{"formula": "MgZnO2 (Pmc21) with Nb on 6.25% of the Zn sites (1.3×10²¹ cm⁻³)", "case": "ordered alloy, periodic array of neutral dopants, at the undoped r2SCAN lattice, no spin-orbit coupling", "xc": "r2SCAN", "remark": "not checked against measurements", "magnetic moment per dopant [μB]": 2.02, "magnetic moment on Nb [μB]": 1.48, "magnetic moment on Nb's neighbors [μB]": 0.12}